Computed values

With r2SCAN+rVV10, we obtain for a free-standing (101) film of 8 cation layers cut from polar orthorhombic (Pca21) Hf0.5Zr0.5O2 (polar axis c, Hf and Zr in alternate planes, with 1 × (O replaced by 2 Cl) on each face per 37 Å² cell) (remark: not checked against measurements) a ΔE_bulk of the parent phase relative to the m-phase (P21/c) of 38.7 meV per cation.
Calculations on an ordered monolayer of the carboxylic acid C7H6O2 (R-COOH → RCOO* + H*, R = phenyl, H* on a surface anion) on bare β-Ga2O3(010) (1.46 molecules per nm², 1 per cell) with optB88-vdW on rev-vdW-DF2 geometries (remark: this kind of calculation missed its lab check; such changes were mostly too negative) yield a ΔΦ (vacuum level shift, no band bending) of -1.49 eV.